Calculated properties

r²SCAN predicts that KCu₂S₃ (space group P2₁/c, No. 14) has a shear modulus of 8 GPa and a Young's modulus of 21 GPa.
HSE gives In31NbTe16Se32 (space group Cm) a calculated band gap of 1.32 eV.
r²SCAN gives CaMg₄Zn₂ (space group Cmmm, No. 65) a volume of 22.4 Å³/atom.
HSE gives Sr3Ga2O6 (space group P21/c) a calculated band gap of 4.52 eV.
a constant relaxation time in r2SCAN with spin-orbit coupling predicts that Cu3TaTe4 (space group P-43m) (temperature: 300, doping: 20) has a Seebeck coefficient with 10²⁰ electrons per cm³ at 300 K from the bands alone of -224 μV/K and a Seebeck coefficient with 10²⁰ holes per cm³ at 300 K from the bands alone of 104 μV/K.
r²SCAN predicts that the (010) face of Sr₂Mn₂O₅ (space group Pbam, No. 55) has an adsorption energy of NH3 on a metal or metalloid ion of -0.79 eV.
r²SCAN predicts that the (0001) surface of Li2SnN2 (space group P-3m1) has a surface energy of 0.53 J/m2.
r²SCAN gives Mn2Al2Sb (space group C2/m) an energy of the cheapest swap of two unlike atoms of -0.47 eV.
the study of a defect (r2SCAN, against HSE06's band edges) predicts that a Ti substitutional on Ge (TiGe) in olivine-type Mg₂GeS₄ has a defect's formation energy in mid-gap, under the growth that favours it of 0.49 eV and a defect's formation energy in mid-gap on its cheapest site, under the growth that favours it of 0.49 eV.
r²SCAN predicts that the (111) face of Ta₂NbRh₃ (space group Pmma, No. 51) has a surface energy of 2.48 J/m2.
the study of a defect in HSE06 (with r2SCAN's lattice and size correction) gives a Tc substitutional on Ho (TcHo) in KHoO₂ (space group R3̄m, No. 166) (remark: 4f levels left out) a defect's donor level by HSE06, below the conduction-band bottom of 1.90 eV, a defect's acceptor level by HSE06, above the valence-band top of 4.48 eV and a defect's deepest level by HSE06, from the nearer band edge of 1.90 eV.
r2SCAN+rVV10 gives MnAl₁₅Sb₁₂As₄ (space group R3m, No. 160) a largest atomic moment of 4.03 μB, a magnetisation of 0.05 T, a size of the spin polarisation at Fermi level of 96 % and a lead of parallel spins over the best other order of 30 meV per magnetic atom.
r²SCAN gives Y₆FeBi₂ (space group P6̄2m, No. 189) a largest atomic moment of 2.80 μB, a magnetisation of 0.02 T and a size of the spin polarisation at Fermi level of 2 %.
r2SCANh predicts that TlBiSe₂ (thallium bismuth selenide) (space group R3̄m, No. 166) has a volume of 30.2 Å³/atom.
r2SCAN, against HSE06's band edges predicts that Si on P's site in β-ZnP2 (space group P21/c) has a defect's deepest level, from the nearer band edge of 0.52 eV and a dopant acceptor level above the valence-band top of 0.93 eV.
r2SCAN+D4 gives La₃AlC₃ (space group Pnma, No. 62) a volume of 18.4 Å³/atom.
r²SCAN gives the (112) face of Mn₆GeSi (space group P4/mmm, No. 123) a surface energy of 1.60 J/m2.
r²SCAN predicts that Ag₂GeO₃ (silver metagermanate) (space group P2₁2₁2₁, No. 19) has a density of 6.49 g/cm³, an energy above competing phases of 18 meV/atom and a cohesive energy of 3.97 eV/atom.
r2SCAN, harmonic predicts that SrPd2Tl2 (space group Pnma) has a lowest optical phonon at Γ (negative if imaginary) by r2SCAN of 25 cm⁻¹, a highest phonon at Γ without the LO shift by r2SCAN of 163 cm⁻¹, a lowest phonon among the waves that double the cell (negative if imaginary) by r2SCAN of 15 cm⁻¹, a most imaginary phonon (negative, or 0 if there is none) by r2SCAN of 0 cm⁻¹, a top of the phonon spectrum by r2SCAN of 169 cm⁻¹ and a mean phonon frequency by r2SCAN of 88 cm⁻¹.
r2SCAN+rVV10 gives the (101̄) face of Ba₂SiTe₂S₂ (space group P2₁/m, No. 11) a semilocal electron affinity of 2.36 eV and a semilocal ionisation energy of 4.20 eV.
r²SCAN gives the (111) surface of BaMg9Ag2 (space group I41/amd) a surface energy of 0.87 J/m2.
HSE predicts that Li₂₄TaNb₇O₃₂ (space group R3m, No. 160) has a net moment of 0.00 μB/atom.
r²SCAN gives the (110) surface of Cu2InSe3 (space group Cc) (remark: on the Se side of (110), next to Se) an energy of H2's fragments side by side in r2SCAN of -0.27 eV.
r²SCAN predicts that the (100) face of zinc-blende cadmium sulphide has a surface energy of 0.62 J/m2.
HSEsol gives Cd₁₂Zn₃SnSe₁₆ (space group I4̄3m, No. 217) a volume of 27.3 Å³/atom.
r2SCAN+rVV10 predicts that SmCoC2 (space group Cc) has a volume of 12.4 Å³/atom.
r2SCAN+rVV10 gives the (001) face of BaSrSb₃ (space group Pnna, No. 52) a work function of 3.50 eV.
r²SCAN gives CuZr32Te31 (space group Cm) a calculated band gap of 0.00 eV.
r²SCAN predicts that Hf2Zn3Al (space group Pmm2) has an energy of formation of -0.36 eV/atom.
r²SCAN gives RbNa₃Li₁₂Si₄O₁₆ (space group I4/m, No. 87) a density of 2.72 g/cm³, an energy above competing phases of -2 meV/atom and a cohesive energy of 4.93 eV/atom.
HSE predicts that Cu3AsSe3S (space group Cm) has a calculated band gap of 0.00 eV.
HSE06 (on a learned potential's structures, which DFT didn't relax again where its forces were small, with any size correction from that potential's own relaxations, and in HSE06's lattice) predicts that alpha-zinc orthovanadate has a migration barrier for interstitial H in all three directions, by HSE06 of 0.787 eV.